formula & symmetry & case & theory & remark & result \\
\hline
ZrTaSn2S8 & No. 10 & Sn-site Sb (site 2 of 2), 1 in 4 & HSE06+D3(BJ) & - & mean density of states in a window of roughly ±0.4 eV centred on E_F 0.237 states/eV per atom \\
Ba2Hf2ZrO8 & No. 12 & - & r²SCAN & - & average volume per atom 16.4 A^3/atom \\
NaLiPbGeCl6 & No. 146 & - & r²SCAN & - & m_h* (harmonic average over directions) 1.579 m0; arithmetic mean of the Voigt and Reuss shear moduli 5.43 GPa; Young's modulus (Voigt–Reuss–Hill average) 14.15 GPa; C11 22.57 GPa; C12 12.55 GPa; C13 7.29 GPa \\
WRuNi2 & No. 123 & - & r²SCAN & - & mean density of states in a window of roughly ±0.4 eV centred on E_F 0.713 states/eV per atom; arithmetic mean of the Voigt and Reuss shear moduli 134.5 GPa; Young's modulus (Voigt–Reuss–Hill average) 349.1 GPa; C11 422.2 GPa; C12 263.2 GPa; C13 207.0 GPa \\
Cd4Zn2Se5Te & Cm & neutral Zn vacancy (next to 2 Se and 2 Te), 36-atom cell & r2SCAN+D4 & doubtful: the moment doesn't fit the electron count, so bands are partly filled on this k-mesh & net spin magnetic moment per cell 0.888 μB; largest local spin magnetic moment μ_spin 0.155 μB \\
(110)-oriented FeZn2 surface & No. 139 & 3.6 Å film & GGA-PBEsol & - & magnetic moment 0.82 μ_B/atom \\
Fe2Ga2S5 & No. 194 & 2D sheet, 2 layers & r2SCAN+rVV10 & not the ground state & work function Φ 4.19 eV \\
Zr3CoGe2 & Pnma & (100) surface, 5.3 Å film & HSE06 & - & computed bandgap 0.00 eV \\
(0001)-oriented Ir2CoAl4 surface & No. 166 & 6.6 Å film & BEEF-vdW & - & mean density of states in a window of roughly ±0.2 eV centred on E_F 0.557 states/eV per atom \\
(11-20)-oriented CaHg2 surface & No. 191 & 4.9 Å film & HSEsol & doubtful & mean density of states in a window of roughly ±0.2 eV centred on E_F 0.510 states/eV per atom \\
TiW6 & No. 166 & neutral W vacancy (next to 3 Ti and 11 W), 28-atom cell & r²SCAN & - & mean density of states in a window of roughly ±0.4 eV centred on E_F 0.605 states/eV per atom \\
Ag4Au5Cu6 & No. 146 & - & r2SCAN-L & - & computed bandgap 0.00 eV \\
KCdFBr2 & P21/m & - & SevenNet-0+D3(BJ) (machine-learned potential) & - & average volume per atom 28.0 A^3/atom \\
HfZr2S6 & P-31m & sheet, 3 layers & HSE06+D3 & - & computed bandgap 1.94 eV \\
L12 TiAl3 & Pm-3m & Mo substituting for Al, 1 in 24 & r²SCAN & - & substitution energy E_sub -0.14 eV \\
Hf2TiVMo8 & No. 115 & - & r²SCAN & - & average volume per atom 17.2 A^3/atom \\
Ga7P2As3Sb2 & No. 160 & P-site N (site 1 of 2), 25% N & HSE06 & - & computed widest band gap in the vicinity of the Fermi level 0.202 eV; computed E_LUMO − E_HOMO 0.202 eV \\
Pt2Si3 & No. 194 & Si-site Rh (6-fold site), 1 in 18 & HSE06 & - & mean density of states in a window of roughly ±0.4 eV centred on E_F 0.254 states/eV per atom \\
(001)-oriented ScNi4As2 surface & No. 136 & 9.3 Å film & PET-MAD-S 1.6 (machine-learned potential) & - & specific surface energy 1.73 J/m2 \\
PtPd3Cu3 & R-3 & neutral Pd-on-Pt antisite, 28-atom cell, from the pure elements & MACE-MPA-0 (machine-learned potential) & - & defect formation energy 0.08 eV \\
Ru2PtCuAl2 & No. 65 & - & r2SCAN+D3(BJ)-ATM+SOC & - & mean density of states in a window of roughly ±0.2 eV centred on E_F 0.784 states/eV per atom \\
Sc2GeTe & No. 194 & - & GGA-PBEsol & - & formation energy -1.09 eV per atom \\
Ba3Sr3S2Te2Se2 & No. 10 & - & PBEsol+D3(BJ) & - & m_h* (harmonic average over directions) 0.374 m0; excess enthalpy over a mechanical mixture of P2/m Ba3STeSe and P2/m Sr3STeSe 40.05 meV/atom \\
(010)-oriented La3Co2Ni4 surface & No. 12 & 4.0 Å film & GGA-PBEsol & - & work function Φ 3.34 eV \\
ZnS & No. 8 & - & GGA-PBEsol & - & length of lattice vector a 6.546 Å; b-axis length 3.780 Å; lattice parameter c 15.65 Å \\
Nb13Pd3 & No. 38 & Nb-site Hf (site 5 of 7), 1 in 26 & HSE06 & - & mean density of states in a window of roughly ±0.4 eV centred on E_F 0.699 states/eV per atom \\
NbVN2 & No. 44 & - & MACE-MPA-0 (machine-learned potential) & - & bulk modulus K 327 GPa \\
Mg2SnGe2O8 & C2/m & - & GGA-PBEsol & - & m_h* (harmonic average over directions) 2.859 m0 \\
CaPdGa11 & P-1 & - & v2-sregTM & - & mean density of states in a window of roughly ±0.4 eV centred on E_F 0.356 states/eV per atom \\
1T-PtSe2 & No. 164 & Pt-site Pb, 1 in 9 & r2SCAN+D3(BJ) & - & length of lattice vector a 3.736 Å; lattice parameter c 5.646 Å; ⟨d⟩ from the doped site to its 6 NNs 2.752 Å; volume change per atom 8.155 % \\
Ti2In & I4/mmm & Mn substituting for Ti, 1 in 18 & PET-OMat-S (machine-learned potential) & - & substitution energy E_sub 0.49 eV \\
YSiTe3 & No. 162 & 2D sheet, 3 layers & LDA+SOC & - & m_h* (harmonic average over directions) 0.211 m0 \\